Rh20Cr3V in Fmm2, #42 by DFT (r2SCAN) -> volume 13.4 Å³/atom